Simulation summary

tetragonal Rh-Pd-In compound RhPd$_{2}$In$_{3}$ [P4/mmm] was studied in r2SCAN, where its first-neighbor distance r(Rh–In) equals 2.79 Å and its first-neighbor distance r(Pd–In) equals 2.82 Å.

Within r2SCAN, Sr2Pt4CuGe3 [P-4m2] is found to have a first-neighbor distance r(Pt–Ge) of 2.48 Å, a first-neighbor distance r(Pt–Cu) of 2.54 Å and a first-neighbor distance r(Sr–Cu) of 3.29 Å.

tetragonal Cs$_{3}$Pd$_{2}$Cl$_{7}$ (cesium palladium chloride) [I4/mmm] was studied in r2SCAN+rVV10, where its first-neighbor distance r(Pd–Cl) equals 2.49 Å and its first-neighbor distance r(Cs–Cl) equals 3.46 Å.

Sc4InSe6 [Cmcm] was studied in r2SCAN, where its first-neighbor distance r(Sc–Se) equals 2.59 Å and its first-neighbor distance r(In–Se) equals 2.96 Å.